Relaxed structures from a DFT study of the reaction AlMe2* → AlMe* + Me* (further dissociation; following AlMe3 → AlMe2* + Me*; the grafted Al is bonded to three O of the surface) on bare α-Al2O3(0001)

They can include metastable forms and reference structures, such as a clean host or a free molecule. Learned potentials proposed many of the starting structures, and made any amorphous part.

A slab (Al57C3H9O84), relaxed in r2SCAN+rVV10 with the first 35 atoms held:
153
Lattice="12.5758 0 0 -6.2879 10.891 0 0 0 22.5" pbc="T T F"
Al 0.001 0 6
Al 8.085 1.556 6
Al 3.594 3.112 6
Al -0.897 4.668 6
Al 7.187 6.224 6
Al 2.696 7.78 6
Al -1.796 9.335 6
O 11.002 0.59 6.137
O 1.299 1.069 6.137
O 3.871 1.453 6.137
O 6.511 2.146 6.137
O 9.383 2.625 6.137
O -0.621 3.009 6.137
O 2.019 3.702 6.137
O 4.892 4.181 6.137
O 7.464 4.565 6.137
O -2.472 5.258 6.137
O 0.401 5.737 6.137
O 2.972 6.121 6.137
O 5.612 6.814 6.137
O -4.091 7.293 6.137
O -1.519 7.677 6.137
O 1.121 8.369 6.137
O 3.994 8.848 6.137
O 6.565 9.233 6.137
O -3.37 9.925 6.137
O -0.498 10.404 6.137
O 2.074 10.789 6.137
Al 5.391 1.038 7.002
Al 0.899 2.594 7.002
Al 8.984 4.149 7.002
Al 4.492 5.705 7.002
Al 0.001 7.261 7.002
Al -4.491 8.817 7.002
Al 3.594 10.373 7.002
Al 2.699 0.521 7.283
Al 10.78 2.078 7.274
Al 6.288 3.633 7.284
Al 1.799 5.185 7.286
Al -2.695 6.743 7.285
Al 5.39 8.295 7.281
Al 0.898 9.852 7.283
O 4.277 0.062 8.29
O 6.788 0.556 8.279
O 9.591 0.928 8.272
O -0.212 1.618 8.274
O 2.305 2.115 8.284
O 5.101 2.489 8.287
O 7.864 3.176 8.273
O 10.384 3.678 8.275
O 0.614 4.048 8.281
O 3.381 4.732 8.278
O 5.889 5.232 8.274
O 8.699 5.607 8.287
O -1.116 6.293 8.283
O 1.401 6.787 8.286
O 4.203 7.156 8.278
O 6.974 7.841 8.283
O -3.084 8.342 8.289
O -0.287 8.715 8.29
O 2.477 9.393 8.286
O 4.996 9.886 8.27
O -4.769 10.264 8.275
Al 8.075 1.554 9.149
Al -6.275 10.882 9.137
Al 3.597 3.123 9.187
Al -0.897 4.682 9.168
Al 7.177 6.223 9.182
Al 2.701 7.768 9.183
Al -1.794 9.337 9.189
Al 5.382 1.043 9.589
Al 0.929 2.595 9.598
Al 8.965 4.179 9.604
Al 4.493 5.703 9.585
Al 0.003 7.266 9.589
Al -4.479 8.807 9.587
Al 3.578 10.342 9.581
O 11.19 0.461 10.407
O 9.2 2.521 10.414
O -0.629 3.225 10.432
O 7.448 4.79 10.446
O 8.389 0.124 10.489
O 1.104 0.962 10.468
O 3.875 1.661 10.497
O 6.686 2.034 10.472
O 2.213 3.597 10.457
O 4.71 4.095 10.492
O -2.284 5.111 10.506
O 0.209 5.648 10.478
O 2.985 6.324 10.488
O 5.776 6.703 10.486
O 8.308 7.199 10.488
O -1.499 7.877 10.504
O 1.298 8.268 10.496
O 3.807 8.74 10.469
O 6.579 9.434 10.47
O -3.2 9.812 10.499
O -0.676 10.324 10.497
Al 10.781 2.056 11.148
Al 2.681 0.544 11.506
Al 6.315 3.644 11.489
Al 1.782 5.168 11.474
Al -2.703 6.704 11.513
Al 5.386 8.296 11.472
Al 0.921 9.874 11.492
Al 8.094 1.603 11.729
Al -6.274 10.878 11.703
Al 3.571 3.109 11.778
Al -0.919 4.635 11.778
Al 7.212 6.203 11.769
Al 2.698 7.792 11.769
Al -1.794 9.338 11.773
O -0.415 1.566 12.539
O 7.01 0.479 12.639
O 9.692 1.169 12.578
O 2.42 2.022 12.642
O 5.116 2.699 12.624
O 7.748 3.119 12.564
O 0.616 4.209 12.559
O 3.183 4.638 12.638
O 6.072 5.119 12.638
O 8.72 5.761 12.607
O 1.572 6.674 12.622
O 4.217 7.376 12.636
O 6.788 7.75 12.616
O -2.908 8.223 12.642
O -0.262 8.93 12.633
O 2.327 9.334 12.648
O 5.157 9.819 12.589
O -4.789 10.483 12.636
O -2.191 10.872 12.637
Al 5.411 1.042 12.74
Al 4.491 5.707 12.713
O -1.296 6.16 12.651
Al -0.009 7.258 12.713
Al -4.486 8.817 12.736
O 10.541 3.477 12.771
Al 3.612 10.371 13.018
Al 0.905 2.634 13.182
Al 8.909 4.189 13.315
Al 10.924 1.986 13.783
H 3.434 10.637 15.027
C 10.548 0.496 15.12
C 0.129 2.735 15.083
H 0.841 3.545 15.304
C 9.009 4.009 15.276
H 5.156 10.813 15.365
H -0.791 3.217 15.46
H 9.194 3.009 15.691
H 8.033 4.293 15.685
H 9.748 4.683 15.722
H 0.356 1.917 15.767
H 10.213 0.974 16.047

A slab (Al57C3H9O84), relaxed in r2SCAN+rVV10 with the first 35 atoms held:
153
Lattice="12.5758 0 0 -6.2879 10.891 0 0 0 22.5" pbc="T T F"
Al 0.001 0 6
Al 8.085 1.556 6
Al 3.594 3.112 6
Al -0.897 4.668 6
Al 7.187 6.224 6
Al 2.696 7.78 6
Al -1.796 9.335 6
O 11.002 0.59 6.137
O 1.299 1.069 6.137
O 3.871 1.453 6.137
O 6.511 2.146 6.137
O 9.383 2.625 6.137
O -0.621 3.009 6.137
O 2.019 3.702 6.137
O 4.892 4.181 6.137
O 7.464 4.565 6.137
O -2.472 5.258 6.137
O 0.401 5.737 6.137
O 2.972 6.121 6.137
O 5.612 6.814 6.137
O -4.091 7.293 6.137
O -1.519 7.677 6.137
O 1.121 8.369 6.137
O 3.994 8.848 6.137
O 6.565 9.233 6.137
O -3.37 9.925 6.137
O -0.498 10.404 6.137
O 2.074 10.788 6.137
Al 5.39 1.038 7.002
Al 0.899 2.594 7.002
Al 8.984 4.149 7.002
Al 4.492 5.705 7.002
Al 0.001 7.261 7.002
Al -4.49 8.817 7.002
Al 3.594 10.373 7.002
Al 2.696 0.52 7.285
Al 10.783 2.073 7.275
Al 6.286 3.633 7.281
Al 1.8 5.186 7.285
Al -2.695 6.744 7.283
Al 5.389 8.298 7.286
Al 0.899 9.85 7.283
O 4.276 0.057 8.289
O 6.783 0.556 8.275
O 9.593 0.932 8.274
O -0.209 1.616 8.276
O 2.304 2.112 8.287
O 5.101 2.488 8.283
O 7.861 3.178 8.27
O 10.381 3.678 8.273
O 0.616 4.05 8.273
O 3.385 4.732 8.274
O 5.893 5.231 8.278
O 8.694 5.607 8.287
O -1.115 6.292 8.279
O 1.402 6.786 8.288
O 4.205 7.153 8.278
O 6.975 7.842 8.286
O -3.087 8.339 8.29
O -0.288 8.713 8.29
O 2.476 9.394 8.284
O 4.996 9.893 8.281
O -4.77 10.268 8.282
Al 8.071 1.551 9.138
Al -0.894 4.678 9.149
Al 3.599 3.121 9.182
Al 7.174 6.226 9.184
Al 2.704 7.771 9.187
Al -1.795 9.333 9.19
Al -6.275 10.884 9.168
Al 5.376 1.033 9.587
Al 0.934 2.594 9.604
Al 8.965 4.179 9.581
Al 4.49 5.706 9.585
Al 0.01 7.266 9.589
Al -4.487 8.813 9.59
Al 3.581 10.346 9.599
O 11.193 0.489 10.433
O 9.178 2.527 10.408
O -0.619 3.22 10.415
O 2.222 3.603 10.446
O 8.367 0.12 10.468
O 1.078 0.98 10.506
O 3.878 1.654 10.488
O 6.678 2.034 10.471
O 4.715 4.094 10.485
O 7.463 4.781 10.469
O -2.29 5.121 10.49
O 0.216 5.64 10.472
O 2.989 6.321 10.492
O 5.782 6.701 10.487
O 8.309 7.19 10.496
O -1.5 7.872 10.497
O 1.298 8.261 10.497
O 3.806 8.733 10.457
O 6.585 9.444 10.477
O -3.207 9.808 10.504
O -0.68 10.314 10.499
Al 10.764 2.083 11.148
Al 2.667 0.546 11.513
Al 6.289 3.636 11.472
Al 1.796 5.158 11.489
Al -2.688 6.715 11.492
Al 5.382 8.321 11.474
Al 0.928 9.854 11.506
Al 8.068 1.551 11.705
Al -0.861 4.637 11.729
Al -0.017 0.035 11.778
Al 3.564 3.101 11.769
Al 7.196 6.216 11.769
Al 2.705 7.801 11.777
Al -1.794 9.334 11.773
O 9.65 1.133 12.541
O 6.982 0.463 12.637
O 2.427 2.016 12.606
O 5.116 2.694 12.616
O 7.723 3.072 12.591
O 10.539 3.47 12.579
O 0.625 4.179 12.564
O 3.194 4.63 12.638
O 6.077 5.109 12.635
O 8.717 5.768 12.648
O -1.293 6.139 12.639
O 1.577 6.667 12.624
O 4.223 7.372 12.638
O 6.791 7.75 12.622
O -2.914 8.211 12.633
O -0.268 8.91 12.637
O 2.339 9.341 12.642
O 5.135 9.81 12.557
O -2.203 10.855 12.642
Al 5.388 1.034 12.737
Al 4.494 5.705 12.716
Al -0.005 7.241 12.74
Al -4.489 8.828 12.717
O -4.796 10.49 12.651
O -0.46 1.581 12.772
Al 8.972 4.136 13.014
Al 3.626 10.345 13.185
Al 0.972 2.639 13.316
Al 10.634 1.995 13.783
H 9.303 4.148 15.029
C 10.395 0.066 15.083
C 9.537 3.057 15.125
C 0.772 2.645 15.278
H 4.468 9.941 15.306
H 11.271 0.633 15.447
H 8.59 2.568 15.364
H 0.971 1.666 15.725
H -0.176 3.005 15.696
H 1.523 3.334 15.681
H 9.579 0.275 15.775
H 10.112 3.106 16.056

A slab (Al57C3H9O84), relaxed in r2SCAN+rVV10 with the first 35 atoms held:
153
Lattice="12.5758 0 0 -6.2879 10.891 0 0 0 22.5" pbc="T T F"
Al 0.001 0 6
Al 8.085 1.556 6
Al 3.594 3.112 6
Al -0.897 4.668 6
Al 7.187 6.224 6
Al 2.696 7.78 6
Al -1.796 9.335 6
O 11.002 0.59 6.137
O 1.299 1.069 6.137
O 3.871 1.453 6.137
O 6.511 2.146 6.137
O 9.383 2.625 6.137
O -0.621 3.009 6.137
O 2.019 3.702 6.137
O 4.892 4.181 6.137
O 7.464 4.565 6.137
O -2.472 5.258 6.137
O 0.401 5.737 6.137
O 2.972 6.121 6.137
O 5.612 6.814 6.137
O -4.091 7.293 6.137
O -1.519 7.677 6.137
O 1.121 8.369 6.137
O 3.994 8.848 6.137
O 6.565 9.233 6.137
O -3.37 9.925 6.137
O -0.498 10.404 6.137
O 2.074 10.788 6.137
Al 5.39 1.038 7.002
Al 0.899 2.594 7.002
Al 8.984 4.149 7.002
Al 4.492 5.705 7.002
Al 0.001 7.261 7.002
Al -4.49 8.817 7.002
Al 3.594 10.373 7.002
Al 2.7 0.519 7.286
Al 10.787 2.083 7.276
Al 6.285 3.637 7.282
Al 1.797 5.183 7.288
Al -2.695 6.743 7.287
Al 5.393 8.291 7.284
Al 0.891 9.85 7.281
O 4.291 0.056 8.283
O 6.815 0.547 8.297
O 9.582 0.927 8.283
O -0.223 1.604 8.293
O 2.302 2.109 8.282
O 5.114 2.485 8.279
O 7.863 3.186 8.267
O 10.381 3.671 8.276
O 0.608 4.038 8.279
O 3.385 4.738 8.275
O 5.886 5.244 8.27
O 8.698 5.607 8.283
O -1.118 6.286 8.282
O 1.395 6.777 8.278
O 4.193 7.181 8.3
O 6.97 7.848 8.277
O -3.086 8.341 8.282
O -0.285 8.71 8.282
O 2.482 9.392 8.292
O 4.997 9.902 8.282
O -4.765 10.268 8.278
Al 8.07 1.597 9.154
Al 3.606 3.118 9.176
Al -0.899 4.675 9.178
Al 7.177 6.232 9.178
Al 2.661 7.755 9.196
Al -1.791 9.326 9.185
Al -6.249 10.874 9.183
Al 3.594 10.361 9.479
Al 5.392 1.023 9.597
Al 0.927 2.595 9.614
Al 8.965 4.189 9.61
Al 4.494 5.711 9.599
Al -0.011 7.245 9.601
Al -4.477 8.809 9.598
O 9.186 2.516 10.418
O -0.634 3.212 10.443
O 2.224 3.603 10.436
O 7.439 4.786 10.436
O 11.131 0.465 10.492
O 1.076 0.965 10.494
O 3.89 1.653 10.466
O 6.716 2.006 10.464
O 4.722 4.088 10.476
O -2.28 5.102 10.5
O 0.206 5.626 10.476
O 2.982 6.348 10.486
O 5.782 6.721 10.482
O 8.304 7.194 10.469
O -1.515 7.866 10.49
O 1.292 8.24 10.476
O 6.588 9.45 10.474
O -3.19 9.816 10.487
O -0.663 10.294 10.491
O 8.49 0.056 10.601
O 3.817 8.857 10.558
Al 10.76 2.109 11.2
Al 2.698 0.539 11.5
Al 6.317 3.645 11.489
Al 1.766 5.134 11.486
Al -2.704 6.696 11.5
Al 5.427 8.298 11.52
Al 0.875 9.814 11.54
Al 3.587 3.103 11.749
Al 0.038 0.025 11.805
Al 8.07 1.603 11.777
Al -0.913 4.614 11.803
Al 7.208 6.207 11.756
Al 2.664 7.731 11.814
Al -1.808 9.32 11.766
Al 3.56 10.291 12.083
O 6.974 0.461 12.631
O 9.681 1.115 12.587
O 2.457 2.006 12.57
O 5.127 2.693 12.606
O 7.74 3.123 12.579
O 0.616 4.166 12.56
O 3.193 4.627 12.622
O 6.075 5.118 12.632
O 8.716 5.766 12.567
O 1.543 6.626 12.644
O 4.22 7.349 12.622
O 6.805 7.742 12.635
O -2.914 8.208 12.636
O -0.297 8.883 12.648
O 2.28 9.28 12.617
O 5.149 9.827 12.579
O -2.183 10.853 12.631
O -0.39 1.59 12.708
O -1.308 6.138 12.658
O -4.754 10.47 12.658
Al 5.392 1.04 12.811
O 10.495 3.462 12.756
Al 4.496 5.691 12.791
Al -0.025 7.222 12.824
Al -4.478 8.808 12.819
Al 1.034 2.649 13.324
Al 8.873 4.229 13.347
Al 10.773 1.94 13.778
C 0.999 2.732 15.274
C 8.858 4.275 15.298
C 10.548 1.39 15.607
H 1.94 3.22 15.559
H 8.121 5.039 15.577
H 0.204 3.346 15.705
H 9.808 4.588 15.741
H 11.2 0.531 15.79
H 9.518 1.057 15.763
H 0.978 1.766 15.784
H 8.553 3.355 15.799
H 10.776 2.147 16.354

A slab (Al57C3H9O84), relaxed in r2SCAN+rVV10 with the first 35 atoms held:
153
Lattice="12.5758 0 0 -6.2879 10.891 0 0 0 22.5" pbc="T T F"
Al 0.001 0 6
Al 8.085 1.556 6
Al 3.594 3.112 6
Al -0.897 4.668 6
Al 7.187 6.224 6
Al 2.696 7.78 6
Al -1.796 9.335 6
O 11.002 0.59 6.137
O 1.299 1.069 6.137
O 3.871 1.453 6.137
O 6.511 2.146 6.137
O 9.383 2.625 6.137
O -0.621 3.009 6.137
O 2.019 3.702 6.137
O 4.892 4.181 6.137
O 7.464 4.565 6.137
O -2.472 5.258 6.137
O 0.401 5.737 6.137
O 2.972 6.121 6.137
O 5.612 6.814 6.137
O -4.091 7.293 6.137
O -1.519 7.677 6.137
O 1.121 8.369 6.137
O 3.994 8.848 6.137
O 6.565 9.233 6.137
O -3.37 9.925 6.137
O -0.498 10.404 6.137
O 2.074 10.788 6.137
Al 5.39 1.038 7.002
Al 0.899 2.594 7.002
Al 8.984 4.149 7.002
Al 4.492 5.705 7.002
Al 0.001 7.261 7.002
Al -4.49 8.817 7.002
Al 3.594 10.373 7.002
Al 2.7 0.519 7.286
Al 10.787 2.083 7.276
Al 6.285 3.638 7.282
Al 1.797 5.183 7.288
Al -2.695 6.743 7.287
Al 5.393 8.291 7.283
Al 0.891 9.85 7.281
O 4.291 0.056 8.283
O 6.815 0.547 8.297
O 9.582 0.927 8.283
O -0.223 1.604 8.293
O 2.302 2.109 8.282
O 5.114 2.485 8.279
O 7.863 3.186 8.266
O 10.382 3.671 8.277
O 0.608 4.038 8.28
O 3.385 4.738 8.275
O 5.886 5.244 8.27
O 8.698 5.606 8.284
O -1.118 6.286 8.282
O 1.395 6.777 8.278
O 4.193 7.181 8.3
O 6.97 7.848 8.277
O -3.085 8.341 8.282
O -0.285 8.709 8.282
O 2.482 9.392 8.292
O 4.998 9.902 8.282
O -4.765 10.268 8.278
Al 8.07 1.597 9.153
Al 3.606 3.117 9.176
Al -0.899 4.675 9.179
Al 7.177 6.232 9.179
Al 2.662 7.755 9.196
Al -1.791 9.326 9.185
Al -6.248 10.874 9.183
Al 3.594 10.361 9.479
Al 5.392 1.022 9.597
Al 0.927 2.595 9.614
Al 8.965 4.189 9.61
Al 4.495 5.711 9.599
Al -0.011 7.245 9.601
Al -4.477 8.809 9.598
O 9.186 2.516 10.418
O -0.634 3.211 10.443
O 2.224 3.603 10.436
O 7.439 4.786 10.436
O 11.131 0.465 10.492
O 1.076 0.965 10.494
O 3.89 1.653 10.465
O 6.717 2.006 10.463
O 4.722 4.088 10.476
O -2.28 5.102 10.501
O 0.206 5.625 10.476
O 2.982 6.348 10.486
O 5.782 6.721 10.482
O 8.304 7.194 10.469
O -1.515 7.866 10.49
O 1.292 8.24 10.476
O 6.589 9.45 10.474
O -3.19 9.816 10.487
O -0.663 10.293 10.491
O 8.49 0.056 10.601
O 3.817 8.857 10.559
Al 10.759 2.108 11.2
Al 2.698 0.539 11.499
Al 6.318 3.645 11.488
Al 1.765 5.133 11.487
Al -2.704 6.696 11.5
Al 5.428 8.299 11.52
Al 0.875 9.813 11.54
Al 3.587 3.103 11.748
Al 0.039 0.025 11.805
Al 8.07 1.602 11.776
Al -0.913 4.614 11.804
Al 7.209 6.207 11.756
Al 2.664 7.731 11.814
Al -1.807 9.319 11.766
Al 3.56 10.291 12.082
O 6.974 0.461 12.631
O 9.681 1.115 12.587
O 2.457 2.006 12.569
O 5.128 2.693 12.606
O 7.74 3.123 12.576
O 0.616 4.166 12.561
O 3.193 4.627 12.622
O 6.076 5.118 12.633
O 8.717 5.765 12.568
O 1.543 6.626 12.644
O 4.22 7.349 12.622
O 6.805 7.743 12.635
O -2.914 8.208 12.637
O -0.297 8.883 12.648
O 2.28 9.28 12.617
O 5.15 9.827 12.579
O -2.182 10.853 12.631
O -0.389 1.59 12.709
O -1.308 6.138 12.659
O -4.754 10.471 12.658
Al 5.392 1.04 12.811
O 10.495 3.463 12.759
Al 4.496 5.691 12.788
Al -0.025 7.222 12.825
Al -4.477 8.809 12.818
Al 1.036 2.65 13.325
Al 8.871 4.227 13.347
Al 10.774 1.938 13.778
C 1.004 2.737 15.274
C 8.845 4.266 15.298
C 10.557 1.387 15.607
H 1.936 3.244 15.554
H 8.067 4.985 15.582
H 0.199 3.337 15.705
H 9.778 4.627 15.743
H 11.225 0.541 15.793
H 9.534 1.036 15.765
H 1.003 1.772 15.787
H 8.593 3.328 15.794
H 10.771 2.151 16.352

A slab (Al57C3H9O84), relaxed in r2SCAN+rVV10 with the first 35 atoms held:
153
Lattice="12.5758 0 0 -6.2879 10.891 0 0 0 22.5" pbc="T T F"
Al 0.001 0 6
Al 8.085 1.556 6
Al 3.594 3.112 6
Al -0.897 4.668 6
Al 7.187 6.224 6
Al 2.696 7.78 6
Al -1.796 9.335 6
O 11.002 0.59 6.137
O 1.299 1.069 6.137
O 3.871 1.453 6.137
O 6.511 2.146 6.137
O 9.383 2.625 6.137
O -0.621 3.009 6.137
O 2.019 3.702 6.137
O 4.892 4.181 6.137
O 7.464 4.565 6.137
O -2.472 5.258 6.137
O 0.401 5.737 6.137
O 2.972 6.121 6.137
O 5.612 6.814 6.137
O -4.091 7.293 6.137
O -1.519 7.677 6.137
O 1.121 8.369 6.137
O 3.994 8.848 6.137
O 6.565 9.233 6.137
O -3.37 9.925 6.137
O -0.498 10.404 6.137
O 2.074 10.788 6.137
Al 5.39 1.038 7.002
Al 0.899 2.594 7.002
Al 8.984 4.149 7.002
Al 4.492 5.705 7.002
Al 0.001 7.261 7.002
Al -4.49 8.817 7.002
Al 3.594 10.373 7.002
Al 2.703 0.52 7.292
Al 10.79 2.073 7.27
Al 6.277 3.634 7.285
Al 1.805 5.183 7.285
Al -2.693 6.752 7.284
Al 5.391 8.294 7.287
Al 0.886 9.851 7.287
O 4.285 0.055 8.277
O 6.815 0.542 8.29
O 9.577 0.942 8.295
O -0.23 1.608 8.288
O 2.295 2.112 8.277
O 5.116 2.489 8.272
O 7.875 3.185 8.267
O 10.385 3.686 8.279
O 0.621 4.039 8.263
O 3.395 4.738 8.273
O 5.914 5.24 8.297
O 8.691 5.608 8.293
O -1.139 6.265 8.298
O 1.386 6.769 8.279
O 4.197 7.177 8.304
O 6.966 7.854 8.278
O -3.092 8.337 8.281
O -0.295 8.693 8.277
O 2.48 9.391 8.291
O 4.99 9.907 8.281
O -4.774 10.271 8.278
Al 8.051 1.579 9.177
Al 3.612 3.112 9.186
Al -0.852 4.654 9.153
Al 7.182 6.268 9.203
Al 2.654 7.75 9.198
Al -1.799 9.331 9.195
Al -6.255 10.88 9.188
Al 8.964 4.172 9.486
Al 3.586 10.358 9.484
Al 5.375 1.015 9.647
Al 0.951 2.585 9.618
Al 4.497 5.702 9.61
Al -0.029 7.259 9.611
Al -4.484 8.831 9.61
O 3.853 1.67 10.431
O 6.726 2.007 10.44
O -0.623 3.228 10.414
O 2.22 3.616 10.432
O 11.124 0.471 10.483
O 1.056 0.97 10.501
O 9.2 2.585 10.455
O 4.73 4.086 10.476
O 0.17 5.615 10.467
O 2.977 6.343 10.483
O 5.802 6.709 10.492
O 8.287 7.206 10.479
O -1.539 7.859 10.494
O 1.283 8.235 10.477
O 6.571 9.456 10.477
O -3.204 9.823 10.484
O -0.673 10.258 10.456
O 8.487 0.073 10.599
O 7.545 4.727 10.557
O -2.407 5.052 10.624
O 3.807 8.851 10.554
Al 10.793 2.1 11.185
Al 2.726 0.55 11.53
Al 1.792 5.12 11.494
Al -2.715 6.791 11.548
Al 5.408 8.321 11.526
Al 6.242 3.583 11.553
Al 0.825 9.833 11.576
Al 0.026 0.041 11.818
Al 7.967 1.535 11.824
Al 3.605 3.063 11.778
Al -0.855 4.647 11.788
Al 7.167 6.261 11.818
Al 2.649 7.737 11.806
Al -1.81 9.392 11.791
Al 8.942 4.224 12.105
Al 3.527 10.308 12.104
O 4.117 0.02 12.591
O 6.876 0.439 12.613
O 9.638 1.126 12.594
O 2.416 2.017 12.565
O 5.119 2.623 12.592
O 7.73 3.099 12.587
O 10.499 3.484 12.626
O 0.625 4.167 12.577
O 3.194 4.614 12.625
O 6.052 5.122 12.635
O 8.696 5.838 12.628
O -1.305 6.154 12.649
O 1.536 6.619 12.637
O 4.21 7.345 12.615
O 2.259 9.278 12.616
O 5.122 9.845 12.577
O -0.449 1.609 12.728
O 6.786 7.793 12.662
O -2.925 8.261 12.657
O -0.32 8.875 12.661
O -4.778 10.5 12.68
Al 4.477 5.688 12.837
Al -0.023 7.231 12.862
Al -4.487 8.852 12.88
Al 5.356 1.032 13.363
Al 1.013 2.64 13.35
Al 10.669 2.042 13.751
C 5.362 1.006 15.311
C 0.978 2.659 15.299
C 10.241 2.018 15.62
H 1.945 3.069 15.613
H 5.616 0.013 15.696
H 4.386 1.27 15.732
H 6.09 1.705 15.734
H 9.2 1.701 15.736
H 0.904 1.666 15.751
H 0.215 3.287 15.765
H 10.341 3.003 16.079
H 10.867 1.33 16.19

A slab (Al57C3H9O84), relaxed in r2SCAN+rVV10 with the first 35 atoms held:
153
Lattice="12.5758 0 0 -6.2879 10.891 0 0 0 22.5" pbc="T T F"
Al 0.001 0 6
Al 8.085 1.556 6
Al 3.594 3.112 6
Al -0.897 4.668 6
Al 7.187 6.224 6
Al 2.696 7.78 6
Al -1.796 9.335 6
O 11.002 0.59 6.137
O 1.299 1.069 6.137
O 3.871 1.453 6.137
O 6.511 2.146 6.137
O 9.383 2.625 6.137
O -0.621 3.009 6.137
O 2.019 3.702 6.137
O 4.892 4.181 6.137
O 7.464 4.565 6.137
O -2.472 5.258 6.137
O 0.401 5.737 6.137
O 2.972 6.121 6.137
O 5.612 6.814 6.137
O -4.091 7.293 6.137
O -1.519 7.677 6.137
O 1.121 8.369 6.137
O 3.994 8.848 6.137
O 6.565 9.233 6.137
O -3.37 9.925 6.137
O -0.498 10.404 6.137
O 2.074 10.788 6.137
Al 5.39 1.038 7.002
Al 0.899 2.594 7.002
Al 8.984 4.149 7.002
Al 4.492 5.705 7.002
Al 0.001 7.261 7.002
Al -4.49 8.817 7.002
Al 3.594 10.373 7.002
Al 2.7 0.519 7.286
Al 10.787 2.083 7.276
Al 6.285 3.637 7.282
Al 1.797 5.183 7.288
Al -2.695 6.743 7.287
Al 5.393 8.291 7.284
Al 0.891 9.85 7.281
O 4.291 0.056 8.283
O 6.815 0.547 8.297
O 9.582 0.927 8.283
O -0.223 1.604 8.293
O 2.302 2.109 8.282
O 5.114 2.484 8.279
O 7.863 3.186 8.267
O 10.381 3.671 8.276
O 0.608 4.038 8.279
O 3.385 4.738 8.275
O 5.886 5.244 8.27
O 8.698 5.606 8.283
O -1.118 6.286 8.282
O 1.395 6.777 8.278
O 4.193 7.181 8.3
O 6.97 7.848 8.277
O -3.086 8.341 8.282
O -0.285 8.71 8.282
O 2.482 9.392 8.292
O 4.997 9.902 8.282
O -4.765 10.268 8.278
Al 8.07 1.597 9.154
Al 3.606 3.118 9.176
Al -0.899 4.675 9.178
Al 7.177 6.232 9.178
Al 2.661 7.755 9.196
Al -1.791 9.326 9.185
Al -6.249 10.874 9.183
Al 3.594 10.361 9.479
Al 5.392 1.023 9.597
Al 0.927 2.595 9.614
Al 8.965 4.189 9.61
Al 4.494 5.711 9.599
Al -0.011 7.245 9.601
Al -4.477 8.809 9.598
O 9.186 2.516 10.418
O -0.634 3.212 10.443
O 2.224 3.603 10.436
O 7.439 4.786 10.436
O 11.131 0.465 10.492
O 1.076 0.965 10.494
O 3.89 1.653 10.466
O 6.716 2.006 10.464
O 4.722 4.088 10.476
O -2.28 5.102 10.501
O 0.206 5.626 10.476
O 2.982 6.348 10.486
O 5.782 6.721 10.482
O 8.304 7.194 10.469
O -1.515 7.866 10.49
O 1.292 8.24 10.476
O 6.588 9.45 10.473
O -3.19 9.816 10.487
O -0.663 10.294 10.491
O 8.49 0.056 10.601
O 3.817 8.856 10.558
Al 10.76 2.109 11.2
Al 2.698 0.539 11.5
Al 6.317 3.645 11.489
Al 1.766 5.134 11.486
Al -2.704 6.696 11.5
Al 5.427 8.298 11.52
Al 0.875 9.814 11.54
Al 3.587 3.103 11.749
Al 0.038 0.025 11.805
Al 8.07 1.603 11.777
Al -0.913 4.614 11.803
Al 7.208 6.207 11.756
Al 2.664 7.731 11.814
Al -1.808 9.32 11.766
Al 3.559 10.292 12.083
O 6.974 0.461 12.631
O 9.681 1.115 12.587
O 2.457 2.006 12.57
O 5.127 2.693 12.606
O 7.74 3.124 12.579
O 0.616 4.166 12.56
O 3.193 4.627 12.623
O 6.075 5.118 12.632
O 8.716 5.766 12.567
O 1.543 6.626 12.644
O 4.22 7.349 12.622
O 6.805 7.742 12.635
O -2.914 8.208 12.636
O -0.297 8.883 12.648
O 2.28 9.28 12.617
O 5.149 9.827 12.579
O -2.183 10.853 12.631
O -0.39 1.59 12.708
O -1.308 6.138 12.658
O -4.754 10.47 12.658
Al 5.392 1.04 12.81
O 10.495 3.462 12.756
Al 4.496 5.691 12.792
Al -0.025 7.222 12.824
Al -4.478 8.808 12.82
Al 1.034 2.649 13.324
Al 8.873 4.229 13.347
Al 10.773 1.94 13.777
C 0.998 2.732 15.274
C 8.86 4.275 15.299
C 10.548 1.388 15.606
H 1.939 3.218 15.559
H 8.126 5.04 15.581
H 0.203 3.348 15.704
H 9.812 4.585 15.74
H 11.198 0.526 15.787
H 9.517 1.058 15.763
H 0.974 1.766 15.784
H 8.555 3.354 15.799
H 10.779 2.143 16.354
